{"compound": "amorphous In-Zn-O with In:Zn = 1:3", "system": "Zn atom (bonded to 4 O; 3.51 Å from the defect) at an O vacancy holding two H (charge 0; as two H on metals; the missing O was bonded to 3 In and 1 Zn; nearest metals In at 1.7 Å, Zn at 2.3 Å, In at 2.4 Å, In at 2.7 Å and In at 3.6 Å)", "method": "r2SCAN", "remark": "such values missed their lab check; a learned potential made the glass", "⁶⁷Zn quadrupole coupling constant (C_Q) [MHz]": -12.3, "asymmetry parameter of the nuclear quadrupole interaction": 0.47}
{"compound": "gallium arsenide", "system": "Se_As-Hᵢ complex, charge +1, spin 1/2, about C3v symmetry, nucleus: Ga with 4 As at 2.44 to 2.45 Å, 6.82 Å from the atom with the most spin, mean of 3 alike", "method": "HSE06", "remark": "this charge is never the stable one", "N↑ − N↓ in the atom's Voronoi cell [electrons]": 0.012, "Ns↑ − Ns↓ in the atom's PAW sphere [electrons]": 0.003, "local p-channel spin population (PAW-sphere projection) [electrons]": 0.006, "integrated d spin density inside the atomic PAW sphere [electrons]": 0.002}
{"compound": "SiHCl₃ on the Si-terminated (110) surface of Mo₃Si precovered with 11.8 N/nm²", "system": "1.35 nm² cell", "method": "optB88-vdW//rev-vdW-DF2", "remark": "the same calculation in rev-vdW-DF2 missed its lab check on clean surfaces; the surface itself rearranges; the layer rearranges into a lower form than its reference; may include a further rebuilding of the surface", "adsorption energy E_ads (negative = bound) [eV]": -0.61}
{"compound": "one chlorine atom introduced into the amorphous TiSi structure", "system": "mean over cells", "method": "r2SCAN", "remark": "not checked against measurements; a site's energy may be too low, if the glass itself settled; a most stable site has a host atom moved to another place, and a lower one may have been missed; a learned potential made the glass", "zero-point energy correction to E_sol at the most stable site, Cl₂(g) reference [eV]": 0.03}
{"compound": "amorphous In-Ga-Zn-O (In:Ga:Zn = 1:2:1)", "system": "O atom (bonded to 2 In and 1 Ga at 1.85 to 2.12 Å), defect-free, quenched sample 7", "method": "r2SCAN with semicore states", "remark": "such values missed their lab check; a learned potential made the glass", "¹⁷O C_Q [MHz]": 5.78}
{"compound": "amorphous Ga-Zn-O with Ga:Zn = 1:5", "system": "O vacancy holding one H (charge 0; as H on metal; the missing O was bonded to 4 Zn; nearest metals Zn at 1.9 Å, Zn at 1.9 Å, Zn at 2.2 Å, Zn at 2.7 Å and Zn at 2.9 Å)", "method": "LAK on r2SCAN geometries", "remark": "not checked against measurements; a learned potential made the glass; it may ionize in a larger cell; this form is never the stable one in HSE06", "RMS field spread σB of the whole In, Ga and H EPR hyperfine pattern about its center of gravity [mT]": 2.9, "rms EPR linewidth ΔB_rms (whole pattern, In, Ga and H hyperfine structure, top-contributing nucleus left out) [mT]": 2.2, "normalized participation ratio of the spin density (~150-atom cell)": 0.057}
{"compound": "tantalum", "space_group": "Im3̄m", "system": "Cr substituting for Ta at the (112) coherent twin boundary, after sliding sideways from the ideal structure", "method": "r2SCAN", "remark": "not checked against measurements; the reference site may not be converged", "segregation energy at the site closest to the fault plane (negative = bound) [eV]": 0.010}
{"compound": "bare Ru(0001)", "system": "C atom (in C14H18Ru; bonded to 2 C and Ru, and to Ru of the surface) of reacted Ru(EtCp)2 (rearranged), coverage 0.99 per nm²", "method": "PBEsol ΔSCF on r2SCAN+rVV10 geometries", "remark": "not checked against measurements; other products may be lower", "core-level C 1s binding-energy shift (relative to C bonded to H, 2 C and Ru in gaseous Ru(EtCp)2, the higher in binding energy of 2 such, after adding the adsorbate-free surface's work function) [eV]": -0.80}
{"compound": "Si-N bond scission by aqueous H₃PO₄ in Si(NH₂)₂(OH)-NHSiH₃ (a model cluster for Si3N4)", "system": "4 further explicit waters, etchant at 1 mol/L, associative path", "method": "LC-ωPBE-D3(BJ)/SMD//B3LYP-D4", "remark": "this method missed its lab check", "Gibbs free energy of the reactant complex relative to the separated reactants at 25 °C [kJ/mol]": -5.3, "Gibbs free energy at 25 °C of adduct intermediate Int1 referenced to the infinitely separated reactants [kJ/mol]": -42.1, "free energy of the second transition state (3 hydrogen transfers) with respect to the isolated reactants at 25 °C [kJ/mol]": -31.5, "Gibbs free energy of the second intermediate (adduct) relative to the separated reactants at 25 °C [kJ/mol]": -70.2, "ΔG‡ for Si-O bond formation via TS3 measured from the separated reactants at 25 °C [kJ/mol]": -39.4, "relative Gibbs energy of intermediate 3 (adduct, 25 °C, separated reactants = 0) [kJ/mol]": -42.7}
{"compound": "the reaction Hf(N(CH3)2)3(NH3)* → Hf(N(CH3)2)3* + NH3* on Hf/N-terminated HfN(100)", "method": "optB88-vdW//rev-vdW-DF2", "remark": "this method puts whole depositions too far uphill", "reaction energy E_rxn, non-interacting separate adsorbates [eV]": -0.55}
{"compound": "molybdenum monocarbide", "space_group": "P6̄m2", "system": "Ag_Mo defect", "method": "RPBE on r2SCAN geometries", "remark": "not checked against measurements", "Ag impurity formation energy, referenced to bulk Ag and bulk Mo [eV]": 5.07}
{"compound": "zincblende SiGe", "system": "vanadium interstitial, an ordered alloy, charge 0, spin 1/2, about C3v symmetry, nucleus: Si with 4 Ge at 2.39 to 2.40 Å, 4.6 Å from the atom with the most spin, mean of 6 alike", "method": "HSE06", "remark": "the ground state is unsure; the isotropic part lacks core polarization", "isotropic part of the ²⁹Si hyperfine tensor [MHz]": 14.6, "²⁹Si dipolar hyperfine coupling T (A∥ = a_iso + 2T) [MHz]": 0.35}